[DD-RSH-CAM] sapphire (Al₂O₃), Mg-on-Al substitution (remark: a lower state may be missing; this method missed its lab check on levels): zero phonon line (electron capture at charge 0) = 7.86 eV, relaxation energy (electron capture at charge 0) = 1.74 eV, mean phonon energy (electron capture at charge 0) = 75 meV, lower bound on the Huang Rhys factor (electron capture at charge 0) = 23.4, classical barrier to nonradiative capture (electron capture at charge 0) = 5.38 eV, emission peak if radiative (electron capture at charge 0) = 6.12 eV
[r2SCAN+rVV10 with HSE06 band edges] h-BN (space group P63/mmc), interstitial As (remark: a lower state may be missing): zero phonon line (hole capture at charge -1) = 3.25 eV, relaxation energy (hole capture at charge -1) = 0.69 eV, mean phonon energy (hole capture at charge -1) = 95 meV, lower bound on the Huang Rhys factor (hole capture at charge -1) = 7.2, classical barrier to nonradiative capture (hole capture at charge -1) = 2.38 eV, emission width at 300 K (hole capture at charge -1) = 0.62 eV
[r2SCAN with HSE06 band edges] β-Si₃N₄, Mn-on-Si substitution (remark: this method missed its lab check on levels): zero phonon line (hole capture at charge -2) = 3.29 eV, relaxation energy (hole capture at charge -2) = 0.73 eV, mean phonon energy (hole capture at charge -2) = 101 meV, lower bound on the Huang Rhys factor (hole capture at charge -2) = 7.2, classical barrier to nonradiative capture (hole capture at charge -2) = 2.24 eV, emission width at 300 K (hole capture at charge -2) = 0.65 eV
[HSE06 hybrid DFT] AlAs, Bi-on-Al substitution: zero phonon line (hole capture at charge 0) = 1.07 eV, relaxation energy (hole capture at charge 0) = 0.20 eV, mean phonon energy (hole capture at charge 0) = 37 meV, classical barrier to nonradiative capture (hole capture at charge 0) = 0.97 eV, emission peak if radiative (hole capture at charge 0) = 0.87 eV, emission width at 300 K (hole capture at charge 0) = 0.26 eV